Simulation summary

At the transition-state theory on r2SCAN+rVV10 (no better than guessing on published processes) level, the initial uptake of MoCl5 after the inhibitor dichlorodimethylsilane (100 Pa; a layer with a one-molecule gap in each cell wherever it stays) on bare W(110) vs. a-SiO2 (4.1 OH/nm²) (precursor partial pressure 10 Pa) (remark: this method missed its lab check on sticking probabilities; first steps on ideal surfaces, not a film's selectivity; one patch of a glass that a learned potential made; the slab has a lower form; this approach missed its lab check on selectivity; uptake on SiO2 may be too low; uptake on W(110) may be too high) shows a log10 of the W(110)/SiO2 uptake rate ratio at 250 °C of 1.0 and a log10 of the W(110)/SiO2 uptake rate ratio at 400 °C of 1.8.